Simulation summary

Pm-3m SrTiO3(100) on F-43m CuBr(100), fit 2
functional: r²SCAN+rVV10 with HSE06 band edges
valence offset (film less substrate): -1.16 eV
conduction offset (film less substrate): -0.0127 eV

monoclinic arsenic telluride (100) covered by hexagonal cadmium sulfide (10-10)
functional: r²SCAN+rVV10 with HSE06 band edges
valence offset (film less substrate): -1.19 eV
conduction offset (film less substrate): 0.341 eV

orthorhombic bismuth sulfide (100) covered by rhombohedral bismuth selenide (0001)
functional: r²SCAN+rVV10 with HSE06 band edges
valence offset (film less substrate): 0.269 eV
conduction offset (film less substrate): -1.14 eV

orthorhombic CsS(101) covered by rhombohedral bismuth selenide (0001)
functional: r²SCAN+rVV10 with HSE06 band edges
valence offset (film less substrate): -0.646 eV
conduction offset (film less substrate): -3.13 eV

rhombohedral gallium oxide (0001) covered by trigonal BaMg2Sb2(0001)
functional: r²SCAN+rVV10 with HSE06 band edges
valence offset (film less substrate): 3.71 eV
conduction offset (film less substrate): 0.246 eV

trigonal InSiTe3(0001) covered by rhombohedral germanium telluride (11-20)
functional: r²SCAN+rVV10 with HSE06 band edges
valence offset (film less substrate): 0.635 eV
conduction offset (film less substrate): 0.467 eV

C2/c MgGeO3(110) on R-3m NaYS2(10-11)
functional: r²SCAN+rVV10 with HSE06 band edges
valence offset (film less substrate): -2.12 eV
conduction offset (film less substrate): -0.711 eV

trigonal CaMg2As2(10-11) covered by monoclinic lanthanum niobate (22-1), coincidence cell 2
functional: r²SCAN+rVV10 with HSE06 band edges
valence offset (film less substrate): -3.90 eV
conduction offset (film less substrate): -0.477 eV

defect chalcopyrite zinc indium selenide (100) covered by rhombohedral Ba2NF(10-14)
functional: r²SCAN+rVV10 with HSE06 band edges
valence offset (film less substrate): 0.977 eV
conduction offset (film less substrate): 1.00 eV

Fm-3m Rb2Te(111) on P-3m1 HfS2(0001)
functional: r²SCAN+rVV10 with HSE06 band edges
valence offset (film less substrate): 1.30 eV
conduction offset (film less substrate): 1.98 eV

rock-salt magnesium oxide (100) covered by cubic zinc selenide (110)
functional: r²SCAN+rVV10 with HSE06 band edges
valence offset (film less substrate): 0.491 eV
conduction offset (film less substrate): -3.86 eV

orthorhombic silicon disulfide (010) covered by tetragonal germanium dioxide (100)
functional: r²SCAN+rVV10 with HSE06 band edges
valence offset (film less substrate): -2.59 eV
conduction offset (film less substrate): -2.72 eV

cubic aluminum arsenide (110) covered by tetragonal silver aluminum selenide (110)
functional: r²SCAN+rVV10 with HSE06 band edges
valence offset (film less substrate): -0.504 eV
conduction offset (film less substrate): -0.171 eV

indium monoselenide (0001) [P-6m2] covered by tetragonal hafnium oxide (101)
functional: r²SCAN+rVV10 with HSE06 band edges
valence offset (film less substrate): -2.18 eV
conduction offset (film less substrate): 3.02 eV

Cmc21 SrBi2Ta2O9(100) on F-43m BN(100)
functional: r²SCAN+rVV10 with HSE06 band edges
valence offset (film less substrate): -0.752 eV
conduction offset (film less substrate): -2.81 eV

F-43m ZnSe(110) on R3m BaTiO3(11-20), fit 2
functional: r²SCAN+rVV10 with HSE06 band edges
valence offset (film less substrate): 1.86 eV
conduction offset (film less substrate): 0.539 eV

rhombohedral Ba3W2O9(11-23) covered by tetragonal barium molybdate (112)
functional: r²SCAN+rVV10 with HSE06 band edges
valence offset (film less substrate): -0.727 eV
conduction offset (film less substrate): -0.126 eV

tetragonal cadmium diarsenide (100) covered by tetragonal digallium pentatelluride (100)
functional: r²SCAN+rVV10 with HSE06 band edges
valence offset (film less substrate): -0.256 eV
conduction offset (film less substrate): 0.330 eV

R-3c LaAlO3(10-14) on Fm-3m AgCl(110), fit 2
functional: r²SCAN+rVV10 with HSE06 band edges
valence offset (film less substrate): -0.241 eV
conduction offset (film less substrate): 2.64 eV

orthorhombic potassium trisulfide (110) covered by cubic lead sulfide (111)
functional: r²SCAN+rVV10 with HSE06 band edges
valence offset (film less substrate): 0.579 eV
conduction offset (film less substrate): -1.34 eV

P42/mnm MgH2(110) on P63/mmc MoTe2(0001), fit 2
functional: r²SCAN+rVV10 with HSE06 band edges
valence offset (film less substrate): -2.10 eV
conduction offset (film less substrate): 1.58 eV

monoclinic barium dititanate (001) covered by tetragonal bismuth oxyselenide (103)
functional: r²SCAN+rVV10 with HSE06 band edges
valence offset (film less substrate): 0.902 eV
conduction offset (film less substrate): -1.72 eV

trigonal lanthanum oxide (0001) covered by trigonal SrZn2P2(0001)
functional: r²SCAN+rVV10 with HSE06 band edges
valence offset (film less substrate): 3.10 eV
conduction offset (film less substrate): -0.726 eV

Pnma GeS(100) on Fd-3m C(111)
functional: r²SCAN+rVV10 with HSE06 band edges
valence offset (film less substrate): -0.157 eV
conduction offset (film less substrate): -3.77 eV